Simulation summary

## Ca4In3 intermetallic [R-3]
r2SCAN meta-GGA results
bulk modulus: 35 GPa

## C14H8BrFe2NO6S2 [P-1]
r²SCAN+rVV10 results
energy of formation: -0.3 eV/atom

## cesium silver americium bromide Cs2AgAmBr6 [Fm-3m]
r²SCAN+rVV10 results
volume: 36 Å³/atom

## LiTl4I5 [R-3m]
r²SCAN shifted to the HSE06 gap+SOC results
refractive index at 589 nm (across c): 2.64
refractive index at 589 nm (along c): 2.82

## lanthanum yttrium gallium germanide LaYGaGe [Amm2]
r2SCAN meta-GGA results
electrons per atom (filled shells, Ge 4p): 3.0
band centre from the Fermi level (filled shells, Ge 4p): -2.40 eV

## cesium barium tin sulfide CsBa2SnS4 [Cmcm], 119Sn nuclear gamma resonance (NGR) spectrum
r²SCAN+rVV10 results
isomer shift against CaSnO3 or SnO2 (Sn): 2.20 mm/s
quadrupole splitting (Sn): 0.73 mm/s
field gradient Vzz (Sn): -7.90 ×10²¹ V/m²
field gradient's asymmetry (Sn): 0.83

## CePuH4 [P4/mmm]
r2SCAN meta-GGA results
resistivity times mean free path along worst axis: 169 ×10⁻¹⁶ Ω m²

## LaAgCu2F8 [I-4]
r2SCAN meta-GGA results
site moments (Ag): 0.03 μB